Simulation summary

DFT-r2SCAN run on a-InGaZnO (In:Ga:Zn = 4:1:1), In atom (with a share of the trapped electrons; neighbours O at 2.10, 2.13, 2.30 and 2.34 Å; nearest metal In at 3.08 Å; 1.76 Å from the defect) at an O vacancy (charge 0; the missing O was bonded to 4 In; nearest metals In at 1.8 Å, In at 2.0 Å, In at 2.4 Å, In at 2.7 Å and In at 3.6 Å) (remark: not checked against measurements; a learned potential made the glass; it may ionize in a larger cell; with the core hole its sign may differ) finished: initial-state In 1s core-level binding energy shift relative to the In average in the defect-free film = 0.44 eV, In 1s binding energy shift without final-state effects, relative to the same atom in the absence of the defect = 0.09 eV
one-shot HSE06 on r2SCAN+rVV10 orbitals and geometries run on a free-standing (0001) film of 6 cation layers cut from hexagonal (P-3m1) La2O3, indexed on a 3.9 × 3.9 × 6.1 Å cell, 2×2 cell, bare (remark: not checked against measurements; the k-mesh can miss a band edge) finished: EA (bulk band edge, mean of both faces) = 0.90 eV
DFT-r2SCAN run on Cu₆Sn₅ (C2/c), η′-phase structure, axes b < c < a, β = 98°, in shear on (100) along [010], other stresses relaxed finished: bond distance r_Cu–Sn (bond with the largest elongation, shear strain 0%) = 2.806 angstrom, bond distance r_Cu–Sn (bond with the largest elongation, shear strain 1.4%) = 2.822 angstrom, bond distance r_Cu–Sn (bond with the largest elongation, shear strain 3.5%) = 2.850 angstrom, bond distance r_Cu–Sn (bond with the largest elongation, shear strain 7%) = 2.902 angstrom, bond distance r_Cu–Sn (bond with the largest elongation, shear strain 10.5%) = 2.965 angstrom, bond distance r_Cu–Sn (bond with the largest elongation, shear strain 14%) = 3.039 angstrom
RPBE on rescaled r2SCAN geometries run on one oxygen atom introduced into the amorphous Ta₃₉Al₁₄N₄₇ structure, mean over cells, most stable site half filled in equilibrium with ideal triplet O2 gas (remark: not checked against measurements; a most stable site has a host atom moved to another place, and a lower one may have been missed; the glass itself settled at a site, which makes this unsure; a learned potential made the glass) finished: log₁₀ P (gas pressure P in bar) at 25 °C = -124.1, log₁₀ P (gas pressure P in bar) at 100 °C = -97.2, log₁₀ P (gas pressure P in bar) at 400 °C = -49.6
r2SCAN on r2SCAN+rVV10 geometries run on bare W(110), surface W atom (bonded to H and 10 W, and to C of the adsorbate; level with the adsorbate-free surface's top heavy atom; one of 2 alike) beside the adsorbed product of the step InMe3 → InMe2* + Me*, coverage 0.88 per nm² (remark: the product may have lower forms) finished: ground-state Bader charge of W = 0.12 e, W Bader charge (core-hole state, incl. hole charge) = -0.45 e
r2SCAN on HSE06 geometries run on MgO (Fm-3m), N on O's site next to Na on Mg's site, charge +3, spin 1/2, about C1 symmetry finished: total magnesium spin population = 0.04 electrons, total nitrogen spin population = 0.53 electrons, total sodium spin population = 0.00 electrons, total oxygen spin population = 0.44 electrons
PBEsol ΔSCF on r2SCAN geometries run on 2H-MoS2 (P63/mmc), N on S's site next to Ti on Mo's site, 2H polytype, at the measured lattice, charge -1, atom: Ti with 1 N at 1.97 Å and 5 S at 2.43 to 2.49 Å, part of the defect (remark: such values missed their lab check, which had only other elements) finished: Ti 2p binding energy minus that of titanium substituting for molybdenum in charge state -2 = 0.61 eV
DFT-PBEsol run on monoclinic (P21/c) Hf0.75Zr0.25O2 with Ca on 3.12% of the cation sites and compensating vacancies on 1.56% of the O sites, stress-free, one quasi-random Hf23Zr8CaO63 cell (remark: not checked against measurements) finished: energy relative to the polar orthorhombic Pca2_1 phase = -51.4 meV per formula unit
LC-ωPBE-D3(BJ)/SMD//B3LYP-D4 with no outer waters and a literature proton hydration energy run on the aqueous equilibrium [Mg(C2HO4)(H2O)4]⁺ ⇌ [Mg(C2O4)(H2O)4] + H⁺, ligand, in any protonation state: oxalate (remark: the same calculation in ωB97M-V/SMD missed its lab check; the method's mean absolute error on like measurements is 4.1 log units) finished: pKa value at 25 °C = 1.4
DFT-r2SCAN run on Pb2ZrTiO6 (R3m), Ir on Ti's site (remark: the spin is unsure) finished: no. of unpaired e⁻ (charge -1) = 0.0, no. of unpaired e⁻ (charge -5) = 0.0, μ_Ir in the PAW sphere at defect charge state q = +3 = 1.09 Bohr magnetons, μ_Ir in the PAW sphere at defect charge state q = +2 = 1.47 Bohr magnetons, μ_Ir in the PAW sphere at defect charge state q = +1 = 1.11 Bohr magnetons, μ_Ir in the PAW sphere at defect charge state q = 0 = 0.64 Bohr magnetons
DD-r2SCAN run on alpha-quartz silicon(IV) oxide (P3₂21), B interstitial (Bᵢ), net spin 1 μB at charge +2 and 0 μB at charge +1, in a metastable form at charge +1 (remark: one charge is never the lowest (negative U); one vibration describes it poorly; such values missed their lab check) finished: Huang–Rhys S of the final charge state +2 after a vertical transition at the geometry of charge state +1 = 75, effective phonon energy ħΩ in charge state +2, along the +2/+1 configuration coordinate = 42 meV, Huang–Rhys S of the final charge state +1 after a vertical transition at the geometry of charge state +2 = 78, effective phonon energy ħΩ in charge state +1, along the +2/+1 configuration coordinate = 29 meV, emission linewidth at 0 K for electron capture by the +2 charge state = 0.56 eV, full width at half maximum of the emission band at 0 K for hole capture at charge +1 = 0.69 eV
LC-ωPBE-D3(BJ)/SMD//B3LYP-D4 with no outer waters run on aqueous speciation reaction [ReO₃(OH)(H₂O)] + C₆H₈O₇ = [ReO₂(C₆H₆O₇)(OH)(H₂O)] + H₂O, ligand, in any protonation state: citrate (remark: not checked against measurements, and ωB97M-V/SMD's mean absolute error on binding constants is 9.3 log units) finished: logarithm of the equilibrium constant (log_10 K) at 25 °C = -1.7
DD-PBE0 on HSE06 geometries run on monoclinic hafnium(IV) oxide (P2₁/c), complex of a H interstitial and W replacing Hf (Hᵢ–W(Hf)), charge -1, spin 1, about C1 symmetry, nucleus: O with 3 Hf at 2.15 to 2.19 Å and 1 W at 2.28 Å, 2.28 Å from the atom with the most spin finished: ¹⁷O isotropic hyperfine coupling constant = -7.67 MHz, electron–nuclear dipolar coupling constant T for ¹⁷O (A∥ = A_iso + 2T) = -2.68 MHz, ¹⁷O CQ = -0.51 MHz, integrated spin magnetization in the atom's Voronoi volume = 0.058 electrons
rev-vdW-DF2 run on atomic Cl adsorbed on Si-terminated NbSi2(10-12) precovered with 9.1 Cl per nm², 1.53 nm² cell (remark: the surface itself rearranges; the layer rearranges into a higher form than its reference, and a lower one may exist; the layer has a lower arrangement that the search missed; the search may have missed a lower arrangement of the layer; may include a further rebuilding of the surface) finished: net QTAIM charge on the adsorbate = -0.71 e, adsorption-induced work function change = -0.02 eV, highest unscaled harmonic adsorbate frequency ω_max = 342 1/cm
DFT-HSE06 run on V_Si near the SiO₂/4H-SiC(112̄0) interface, 6.8 Å into the 4H-SiC from interface 1, at a site bonded to 4 C (remark: one site in one model; one charge is only metastable; this method missed its lab check) finished: vertical transition level for charge -3 to -4 above the VBM of 4H-SiC = 3.75 eV, lattice relaxation energy following the vertical -3 → -4 transition = 0.42 eV, vertical transition level for charge -4 to -3 above the VBM of 4H-SiC = 2.95 eV, lattice relaxation energy following the vertical -4 → -3 transition = 0.38 eV, configuration coordinate displacement ΔQ for the -3/-4 transition = 0.9 amu^½ Å
DFT-HSE06 run on Si vacancy near the interface between SiO₂ and relaxed Si₀.₂₅Ge₀.₇₅(001), 8.0 Å into the Si0.25Ge0.75 from interface 1, at a site bonded to 3 Ge + 1 Si (remark: one site in one model; includes a wider rearrangement of the stack; the carrier is trapped on other atoms nearby; not converged with the cell's size; this method missed its lab check) finished: spacing of the (q/q−1) and (q+1/q) charge transition levels, U_eff = ε(q/q−1) − ε(q+1/q), at q = 0 = 0.32 eV
r2SCAN with a full core hole run on amorphous ternary oxide containing gallium and zinc in a mole ratio of 2 to 1, mean spectrum of 8 random O atoms, defect-free, quenched sample 4, 1 eV broadening, energy scale calibrated to ZnO's measured peak (remark: such values missed their lab check; a learned potential made the glass) finished: onset energy of the oxygen K-edge NEXAFS spectrum at the 0.25 Mb level = 532.59 eV, spectral centroid Ec of the oxygen K-edge absorption in the range 528 to 548 eV = 538.73 eV, O K-edge NEXAFS peak position (1st of 2) = 534.6 eV, absorption peak position E_peak at the O K edge (peak 2 of 2) = 538.1 eV
HSE06 on r2SCAN geometries run on a-InGaZnO (In:Ga:Zn = 1:4:1), Ga atom (bonded to 4 O; 3.32 Å from the defect) at an O vacancy (charge 0; the missing O was bonded to 1 In, 1 Ga and 1 Zn; nearest metals Ga at 1.5 Å, In at 1.6 Å, Zn at 2.2 Å, Ga at 3.3 Å and Ga at 3.6 Å) (remark: such values missed their lab check; a learned potential made the glass) finished: ⁷¹Ga quadrupole coupling constant (C_Q) = 20.2 MHz
TASK on r2SCAN+rVV10 geometries run on a shorted capacitor of wurtzite Al0.67Sc0.33N (0001) between Ti-ended TiN(111) electrodes, 8 cation planes thick, ordered alloy with zigzag chains of the rarer cation, rock-salt TiN strained to fit the film, single domain, with Si in place of all the outermost cations at its top interface, polarized away from the top interface (remark: the same calculation in HSE06 missed its lab check; the electrode is strained by up to 5.6%; an interface reacted; carriers spilled into the film in r2SCAN+rVV10, so barriers and fields reflect a pinned band edge, not the interface) finished: n-type Schottky barrier with polarisation pointing away from the interface = -0.32 eV, electron Schottky barrier height with polarization pointing toward the interface = 2.22 eV, Schottky barrier for holes ΦBp (P away from the contact) = 4.49 eV, p-type SBH (polarization into the interface) = 1.95 eV
DFT-HSE06 run on monoclinic ZrO2 (P21/c), Cl on O's site next to Ta on Zr's site, charge -1, spin 1/2, on the O site with 3 Zr at a mean 2.09 Å, about C1 symmetry, nucleus: Ta with 6 O at 2.09 to 2.32 Å and 1 Cl at 2.39 Å, part of the defect and with the most spin (remark: transition-metal guests' couplings missed their lab check; this charge is never the stable one; the orbital term is left out, and may be large; the isotropic part lacks core polarization; in a test radical the isotropic part was over 25% off the all-electron value) finished: axial component b of the ¹⁸¹Ta hyperfine tensor (A∥ = A_iso + 2b) = -52.2 MHz
ωB97M-V/SMD//B3LYP-D4 run on aqueous Si(SiH₃)₃–Cl + H2O reaction (Si–Cl cleavage, cluster model of Si following a halogen etch), 1 further explicit water, in pure water, direct path with no adduct (remark: this method missed its lab check; rough, as its top isn't a saddle; a lower path may exist) finished: Gibbs free energy of activation ΔG‡ at 25 °C for the greatest climb from the reactants or any previously reached minimum = 84.3 kJ mol⁻¹, log₁₀(k_TST/s⁻¹) per bond (pure H₂O, 25 °C) = -2.0
r2SCAN on r2SCAN+rVV10 geometries run on amorphous La2Si2O7, reaction Si-O + H2S → Si-SH + H-O of one molecule with one Si-O bond, at one typical bond (remark: barely checked against measurements; a learned potential made the glass; probably about 0.2 eV too low, to judge by coupled cluster on molecules; the search is unsure in glasses with a metal; many such bonds gave no path; a higher saddle may lie on the way) finished: E(TS) − E(free molecule) − E(empty glass) = 2.84 eV
LDA on r2SCAN+rVV10 geometries run on a shorted capacitor of polar (Pca21) HfO2 (111) between Ru(0001) electrodes, 6 cation planes thick, hcp Ru strained to fit the film, abrupt single-domain model, polarization counted from cubic fluorite, with 1/2 O added for each outermost cation at its top interface, polarized away from the top interface (remark: the same calculation in HSE06 missed its lab check) finished: n-type Schottky barrier with polarisation pointing away from the interface = 2.24 eV, electron Schottky barrier height with polarization pointing toward the interface = 1.95 eV, Schottky barrier for holes ΦBp (P away from the contact) = 2.01 eV, p-type SBH (polarization into the interface) = 2.31 eV
DD-PBE0 on HSE06 geometries run on aluminium nitride (AlN), Pd replacing Al (Pd(Al)), charge -1, spin 1, about Cs symmetry, nucleus: Pd with 4 N at 2.13 to 2.16 Å, part of the defect and with the most spin (remark: transition-metal guests' couplings missed their lab check; the orbital term is left out, and may be large) finished: ¹⁰⁵Pd isotropic hyperfine coupling constant A_iso = 69.5 MHz, anisotropic hyperfine parameter b for ¹⁰⁵Pd (A∥ = a + 2b) = -10.9 MHz
DFT-HSE06 run on O vacancy in the interfacial region of orthorhombic Hf₀.₅Zr₀.₅O₂(100) on amorphous Al₂O₃, 2.1 Å into the orthorhombic Hf0.5Zr0.5O2 from interface 1, at a site bonded to 2 Hf + 1 Zr (remark: one site in one model; shallow levels aren't counted) finished: equilibrium defect charge state for EF at the orthorhombic Hf₀.₅Zr₀.₅O₂ VBM = 2 e, lowest-energy charge state with the Fermi level at the conduction-band minimum of orthorhombic Hf₀.₅Zr₀.₅O₂ = -2 e
r2SCAN on PBEsol geometries run on ScAl (Pm-3m), antisite disorder, long-range order parameter 0.00, where 1 is ordered and 0 random, begun with parallel moments (remark: the lattice partly rebuilt itself on relaxing; a cell changed shape, which a film might not allow; this functional tends to overestimate metals' moments; relaxed without spin) finished: N(EF) = 0.74 states/(eV atom), excess energy per atom over the defect-free crystal = 0.203 eV/atom
DFT-r2SCAN run on VAl3 (I4/mmm), D022 structure, in shear on (001) along [110], other stresses relaxed (remark: run without spin, though a magnetic state lies lower at the highest stress) finished: strain normal to the shear plane at 1.4% shear strain = 0.0 %, strain normal to the shear plane at 3.5% shear strain = 0.1 %, strain normal to the shear plane at 7% shear strain = 0.4 %, strain normal to the shear plane at 10.5% shear strain = 1.0 %, strain normal to the shear plane at 14% shear strain = 1.7 %, strain normal to the shear plane at 17.5% shear strain = 2.5 %
PBEsol on r2SCAN geometries run on tantalum(III) nitride (TaN) (P6̄m2), Os replacing N (Os(N)), rich limits set by the pure elements or spontaneous vacancies, ignoring other compounds (remark: not checked against measurements; may not be converged with the cell's size) finished: dissolution energy of Os from bulk Os (Ta-rich) = 9.56 eV, dissolution energy of Os from bulk Os (N-rich) = 12.23 eV
optB88-vdW//rev-vdW-DF2 run on the reaction Mo((CH3)3CN)2(N(CH3)2)2* + H* → Mo((CH3)3CN)2(N(CH3)2)* + HN(CH3)2* on Si-terminated tetragonal MoSi2(112) precovered with 4.8 H per nm², 1.65 nm² cell (remark: the same calculation in rev-vdW-DF2 missed its lab check on clean surfaces' barriers; the surface itself rearranges) finished: activation energy relative to the separately adsorbed reactants = 1.05 eV
r2SCAN on HSE06 geometries run on α-aluminum(III) oxide (R3̄c), complex of an O-site vacancy and La replacing Al (V(O)–La(Al)), charge -1, spin 1/2, about C1 symmetry, nucleus: O with 4 Al at 1.85 to 2.08 Å, 2.95 Å from the atom with the most spin finished: ¹⁷O CQ = 1.90 MHz, integrated spin magnetization in the atom's Voronoi volume = 0.035 electrons
DFT-HSE06 run on Al₂O₃ on SiO₂ (both amorphous), O atom (bonded to 1 H at 0.97 Å, 1 Si at 1.68 Å and 1 Al at 2.01 Å; bonded to the added H; 0.5 Å into the amorphous SiO2 from the interface) at an O vacancy with added 2 H (charge +4; 1.4 Å into the amorphous Al2O3 from the interface) in a stack (remark: one small model of the interface; includes a wider rearrangement of the stack; an unsure alignment; the passivant doesn't stay bonded at the defect) finished: ground-state IAO charge of O = -0.77 e
optB86b-vdW on r2SCAN geometries run on AlCTa₂ (P6₃/mmc), Ag replacing Al (Ag(Al)) (remark: not checked against measurements) finished: defect formation energy of dissolved Ag, chemical potentials fixed by bulk Ag and bulk Al = 1.12 eV